Crystal; Space group; Case; Functional; Remark; Result
Ca₂BiAs; P4/mmm; (110) facet, t_film = 10.0 Å; r2SCAN; -; "mean nearest-neighbour (NN) spacing 3.152 Å; geometric slab thickness excluding atomic radii 8.108 Å; minimum atomic pair distance r_min 3.041 Å"
SnPo; F4̄3m; (110) facet, t_film = 7.6 Å; r2SCAN; -; "mean nearest-neighbour (NN) spacing 3.056 Å; geometric slab thickness excluding atomic radii 5.188 Å; minimum atomic pair distance r_min 3.027 Å"
PdNiSb; F-43m; (110) surface, 6.2 Å film; r2SCAN; -; "mean nearest-neighbour (NN) spacing 2.511 Å; geometric slab thickness excluding atomic radii 4.080 Å; minimum atomic pair distance r_min 2.499 Å"
V₃Se₄; C2/m; (010) facet, t_film = 5.0 Å; PBEsol; not the ground state; "mean nearest-neighbour (NN) spacing 2.329 Å; geometric slab thickness excluding atomic radii 3.959 Å; minimum atomic pair distance r_min 2.109 Å"
BaSrCdPBi; Cmc2₁; (110) facet, t_film = 13.3 Å; HSE06; -; "mean nearest-neighbour (NN) spacing 2.826 Å; geometric slab thickness excluding atomic radii 12.90 Å; minimum atomic pair distance r_min 2.560 Å"
ScZr8; -; (001) film, about 9 Å thick, with Hf for the outermost Sc; PBEsol; -; "mean nearest-neighbour (NN) spacing 3.038 Å; thickness t measured between outermost atomic centres 6.505 Å; nearest-neighbor distance between a substituted site and the rest of the film 3.023 Å"
Y4AgAl3; P4/mmm; (110) surface, 10.0 Å film; r2SCAN; -; "mean nearest-neighbour (NN) spacing 3.050 Å; geometric slab thickness excluding atomic radii 8.073 Å; minimum atomic pair distance r_min 2.965 Å"
TaNb₂Mo₃; P4/mmm; (110) facet, t_film = 4.5 Å; r2SCAN; -; "mean nearest-neighbour (NN) spacing 2.637 Å; geometric slab thickness excluding atomic radii 2.122 Å; minimum atomic pair distance r_min 2.636 Å"
Ti₂GeN; R3̄m; (112̄0) facet, t_film = 9.0 Å; r2SCAN; -; "mean nearest-neighbour (NN) spacing 2.189 Å; geometric slab thickness excluding atomic radii 7.460 Å; minimum atomic pair distance r_min 1.969 Å"
VMo; -; (001) film, about 12 Å thick ({100} on the underlying cubic axes), with Cr for the outermost Mo; PBEsol; doubtful; "mean nearest-neighbour (NN) spacing 2.550 Å; thickness t measured between outermost atomic centres 10.03 Å; nearest-neighbor distance between a substituted site and the rest of the film 2.476 Å"
CaIrO₃; R3̄; (0001) facet, t_film = 14.5 Å; r2SCAN; -; "mean nearest-neighbour (NN) spacing 2.058 Å; geometric slab thickness excluding atomic radii 12.23 Å; minimum atomic pair distance r_min 1.967 Å"
SrLa₂; P3̄m1; (101̄0) facet, t_film = 16.4 Å; r2SCAN; -; "mean nearest-neighbour (NN) spacing 3.662 Å; geometric slab thickness excluding atomic radii 14.77 Å; minimum atomic pair distance r_min 3.498 Å"
WRh₂Co; -; (100)-oriented film, ~8 Å thick ({0001} of the parent hexagonal lattice), outermost Co replaced by Ir; PBEsol; -; "mean nearest-neighbour (NN) spacing 2.560 Å; thickness t measured between outermost atomic centres 6.495 Å; nearest-neighbor distance between a substituted site and the rest of the film 2.558 Å"
MoGe₂; P6₂22; (0001) facet, t_film = 6.7 Å; r2SCAN; -; "mean nearest-neighbour (NN) spacing 2.562 Å; geometric slab thickness excluding atomic radii 4.694 Å; minimum atomic pair distance r_min 2.500 Å"
Ti₃In; I4/mmm; (100) facet, t_film = 8.0 Å; r2SCAN; -; "mean nearest-neighbour (NN) spacing 2.796 Å; geometric slab thickness excluding atomic radii 6.471 Å; minimum atomic pair distance r_min 2.754 Å"
PdNi₂P; -; (010)-oriented film, ~8 Å thick, indexed on the ordered crystal's axes, outermost Pd replaced by Pt; PBEsol; -; "mean nearest-neighbour (NN) spacing 2.259 Å; thickness t measured between outermost atomic centres 6.978 Å; nearest-neighbor distance between a substituted site and the rest of the film 2.337 Å"